Calculated properties

* ordered MoS₁.₅Te₀.₂₅Se₀.₂₅, 2D form: WC (remark: doubtful: it includes the strain energy of another functional's geometry) E_mix (reference: Mo₂S₃Se and Mo₂S₃Te sheets of the same type) 2.267 meV atom⁻¹